DFT results

formula	space group	case	theory	remark	result	experiment
FeNbTe	F-43m	-	r2SCAN meta-GGA	-	mass density 8.69 g/cm^3; formation energy with respect to competing phases 448 meV per atom; cohesive energy Ec 4.37 eV atom⁻¹; Fermi-level density of states 0.80 per eV per atom	-
CaIr3	P-3m1	-	r2SCAN meta-GGA	the magnetic order is undecided	net spin moment 0.0 Bohr magnetons per atom	-
ScMg2Si2	P4/mmm	-	r2SCAN meta-GGA	-	mass density 2.62 g/cm^3; formation energy with respect to competing phases 224 meV per atom; cohesive energy Ec 3.60 eV atom⁻¹; Fermi-level density of states 0.34 per eV per atom	-
YOsO4	P21	-	HSE06 hybrid DFT	-	max. atomic moment 1.25 Bohr magnetons; magnetic polarization J 0.00 T; energy of the lowest non-ferromagnetic order relative to the ferromagnetic state -195 meV per magnetic atom	-
Cu2BeO4	Fd-3m	-	r2SCAN+U	-	max. atomic moment 1.01 Bohr magnetons; magnetic polarization J 0.77 T; energy of the lowest non-ferromagnetic order relative to the ferromagnetic state 7 meV per magnetic atom	-
Cd3Fe5Ga4S16	P1	-	r2SCAN meta-GGA	-	mass density 3.76 g/cm^3; formation energy with respect to competing phases 28 meV per atom; cohesive energy Ec 3.73 eV atom⁻¹	-
DyV8O12	Imm2	-	r2SCAN+U	-	shear modulus 47 GPa; Young modulus 129 GPa	-
Mn2Sn2O5	Pc	-	r2SCAN+U+rVV10	-	ΔHf -1.9 eV atom⁻¹	-
NiAs-type MgTe	P63/mmc	compare: structure	PBEsol against the same structure relaxed again	-	PBEsol energy above the lower-energy polymorph reported for this attempt -17 meV per atom	-
LuFe4Si2	Cmmm	-	r2SCAN meta-GGA	-	mean atomic volume 14 Å³/atom	-
NiGaSbS4	Pnma	-	r2SCAN+rVV10	-	mean atomic volume 21 Å³/atom	-
Mn5FeGe2	P-4m2	(113) surface plane	r2SCAN meta-GGA	-	E_vac − EF 4.3 eV	-
SrNbVO6	Pnc2	-	r2SCAN meta-GGA	-	ΔHf -3.0 eV atom⁻¹	-
CuZn3O3	P3m1	-	r2SCAN meta-GGA	-	mass density 5.97 g/cm^3; formation energy with respect to competing phases 233 meV per atom; cohesive energy Ec 3.57 eV atom⁻¹; Fermi-level density of states 0.14 per eV per atom	-
CuSn2O3	P-1	-	r2SCAN+rVV10	-	ΔHf -1.4 eV atom⁻¹	-
BePdW2O8	P42/m	-	HSE06 hybrid DFT	-	calculated Eg 3.7 eV	-
Ca3N2	C2/m	-	r2SCAN meta-GGA	-	mass density 2.48 g/cm^3; cohesive energy Ec 4.00 eV atom⁻¹; Fermi-level density of states 0.046 per eV per atom	Ca3N2 (γ): density 2.63 g/cm³ (X-ray)
Co4Sn5	Cmcm	-	r2SCAN meta-GGA	-	mean atomic volume 19 Å³/atom	-
keutschite (AgCu2AsS4)	-	-	r2SCAN meta-GGA	-	mass density 4.68 g/cm^3; formation energy with respect to competing phases 21 meV per atom; cohesive energy Ec 3.41 eV atom⁻¹	-
LiBi2OsO6	R3	start: r²SCAN	DFT (r2SCAN)	-	band gap of the r2SCAN starting point for G0W0 1.09 eV	-
Fe2SBr2	Cm	-	r2SCAN+rVV10	-	energy of the lowest non-ferromagnetic order relative to the ferromagnetic state -112 meV per magnetic atom	-
ordered Ba0.4Ca0.6O	C2/m	-	r2SCAN meta-GGA	-	mean atomic volume 16 Å³/atom	-
FeIr3	I4/mmm	-	r2SCAN meta-GGA	-	mean atomic volume 14 Å³/atom	-
Sc6InGaB2	Fm-3m	-	r2SCAN meta-GGA	-	shear modulus 61 GPa; Young modulus 146 GPa	-
monoclinic Cr3Te4	-	-	r2SCAN meta-GGA	-	calculated Eg 0.0 eV	-
Fr2CsSb	Fm-3m	-	r2SCAN+rVV10	-	mean atomic volume 49 Å³/atom	-
Ge2SiS6	Pna21	-	r2SCAN+rVV10	-	calculated smallest valence-to-conduction band separation at the same k-point 2.81 eV	-
Au2(O2)F6	P21	-	r2SCAN+rVV10	-	mass density 5.96 g/cm^3; formation energy with respect to competing phases 18 meV per atom; cohesive energy Ec 2.78 eV atom⁻¹	-
RhZrSbSe5	P2/m	-	r2SCAN+rVV10	-	net spin moment 0.0 Bohr magnetons per atom	-
AuAlWO6	P-1	-	r2SCAN meta-GGA	-	ΔHf -1.9 eV atom⁻¹	-
Te2Se4	C2/m	-	r2SCAN+rVV10	-	mass density 5.19 g/cm^3; formation energy with respect to competing phases 42 meV per atom; cohesive energy Ec 2.61 eV atom⁻¹	-
Sc2O3	I4/m	ISPIN = 1	r2SCAN meta-GGA	-	ΔHf -3.6 eV atom⁻¹	Sc2O3 (Ia-3): formation enthalpy -1870 kJ/mol, or -3.87 eV/atom